Within MS0, a (100)-oriented surface of BaPdO3 (C2/m, no. 12) (19.5 Å film) is found to have an electron affinity of 1.76 eV.

A Nb_Mn center in MnTe2 (Cmcm, no. 63) (1 in 8) was studied in rVV10, where its substitution energy equals -0.30 eV.

Within hybrid DFT (HSE06), S substituting for Te in BeCu2SnTe4 (I-4) (1 in 16) is found to have a substitution energy of -0.30 eV.

A sheet of HfZrS2Se2 (P21/m) (1 layer) was studied in rVV10, where its electron affinity equals 5.24 eV.

Within DFT-PBEsol, a V_Nb^0 center (next to 12 Co, 1 Mo and 3 Nb) in Nb3MoCo8 (P3m1, no. 156) (36-atom cell, from the pure elements) is found to have a defect formation energy of 2.91 eV.

Within DFT (r2SCAN), Fe5Pt2Pd2Ni (P4mm, no. 99) is found to have an elastic constant C13 of 154.3 GPa, an elastic constant C33 of 280.1 GPa, an elastic constant C44 of 94.61 GPa, a largest spin moment on one atom of 3.263 μB, a Poisson's ratio (Hill average) of 0.329 and a longitudinal speed of sound in a polycrystal of 5.004 km/s.

Within r2SCAN+D4, a Cu_Cd center in BaCdOSe (P63mc, no. 186) (1 in 8) is found to have a calculated widest gap near the Fermi level of 1.587 eV and a calculated gap between filled and empty levels of 0.000 eV.

Al2Se2Te (Immm, no. 71) was studied in hybrid DFT (HSE06), where its bulk modulus equals 55 GPa.

Within DFT-PBEsol, a Si_Co^0 center in ThCr2Si2-type LaCo2Si2 (25-atom cell) is found to have a density of states within about 0.4 eV of the Fermi level of 0.717 states/eV per atom.

Within HSEsol, Zr3S3Se2Te (Cm, no. 8) is found to have a calculated smallest direct gap of 0.701 eV.

Within DFT-PBEsol, the (110) surface of TiTa4Mo5 (P4/mmm) (9.0 Å film) is found to have a work function of 4.69 eV.

Within DFT (r2SCAN), a (10-10) film of MgLaCu2 (about 8 Å thick, with Ag for the outermost Cu) is found to have a calculated band gap of 0.00 eV.

Hf2WGa3 (R-3m) was studied in DFT (LDA) (remark: doubtful: it includes the strain energy of another functional's geometry), where its energy of formation equals -0.34 eV/atom.

Be substituting for O in tetragonal BaO2 (I4/mmm) (1 in 32) was studied in DFT (r2SCAN), where its calculated widest gap near the Fermi level equals 1.325 eV and its calculated gap between filled and empty levels equals 1.263 eV.

Within HSE12, a (10-10)-oriented surface of HfCuZn (P-62m, no. 189) (11.7 Å film) is found to have a work function of 3.90 eV.

Sc3Al3N2O6 (C2/m, no. 12) was studied in DFT (r2SCAN), where its lattice constant a equals 10.25 Å, its lattice constant b equals 5.929 Å and its lattice constant c equals 6.010 Å.

A (110)-oriented surface of Sc3Rh2Al (P4/mmm, no. 123) (4.6 Å film) was studied in DFT-PBEsol, where its work function equals 3.70 eV.

Within PBEsol+DMFT, YMnVSi2 (I-4m2, no. 119) is found to have a largest lasting moment of a d shell in the paramagnet of 1.216 μB, a largest instantaneous moment of a d shell of 2.296 μB and a mass enhancement of the quasiparticles of 2.332.

A sheet of ZrTi2Sn2Se10 (C2/m) (2 layers) was studied in rev-vdW-DF2, where its ionization energy equals 5.70 eV.

A (001)-oriented surface of Y2PdGe (P21/m, no. 11) (14.5 Å film) was studied in optB88-vdW, where its density of states within about 0.2 eV of the Fermi level equals 0.422 states/eV per atom.

Within DFT (LDA), a (10-11)-oriented surface of MnPt2Sn4 (R-3m, no. 166) (11.1 Å film) (remark: doubtful: it includes the strain energy of another functional's geometry) is found to have a surface energy of 1.10 J/m2.

Ba3SiS2O3 (R3m, no. 160) was studied in DFT (r2SCAN) (remark: doubtful), where its hole mass (harmonic mean over directions) equals 0.870 m_e.

A (11-20)-oriented surface of WTiSi2C4 (P3m1, no. 156) (7.9 Å film) was studied in HSE12s, where its work function equals 4.13 eV.

A V_In^0 center (next to 1 In and 3 Te) in a sheet of In2TeSe (36-atom cell, from the pure elements) was studied in DFT (r2SCAN), where its defect formation energy equals 2.65 eV.

A (010)-oriented surface of RuBiSb (P21/c, no. 14) (13.6 Å film) was studied in hybrid DFT (HSE06), where its calculated smallest direct gap equals 0.356 eV.

A (100)-oriented surface of UAsS (P4/nmm, no. 129) (3.8 Å film) was studied in HISS (remark: doubtful: this k-mesh is coarse for a metal), where its work function equals 5.65 eV.

Sc4Co (I4/m, no. 87) was studied in DFT (LDA), where its density of states within about 0.2 eV of the Fermi level equals 1.234 states/eV per atom, its shear modulus (Hill average) equals 30.15 GPa, its Young's modulus (Hill average) equals 79.83 GPa, its elastic constant C11 equals 100.5 GPa, its elastic constant C12 equals 54.87 GPa and its elastic constant C13 equals 58.44 GPa.

Within DFT (r2SCAN), an Ir_Pd center in 1T-PdTe2 (25% Ir) is found to have a lattice constant a of 4.051 Å, a lattice constant c of 5.313 Å, a mean distance from the doped site to its 6 nearest neighbours of 2.659 Å and a change in volume per atom of 0.330 %.

Within DFT-PBEsol, the (11-20) surface of BaGaSnH (P3m1) (6.8 Å film) (remark: doubtful: the cells may differ in a second way, such as a distortion that only some of them made, so their differences needn't come from the stated change) is found to have a work function of 3.83 eV.

Within DFT (LDA), Nb14FePt (P4/mmm, no. 123) is found to have a density of states within about 0.4 eV of the Fermi level of 0.897 states/eV per atom.

Within DFT (LDA), a Mg_Fe^0 center in Mg2Fe3P (R-3m, no. 166) (24-atom cell, from the pure elements) (remark: not the ground state; doubtful: it includes the strain energy of another functional's geometry) is found to have a defect formation energy of 0.44 eV.

In10AlGaP12 (Cm, no. 8) was studied in DFT-PBEsol, where its energy of formation equals -0.24 eV/atom.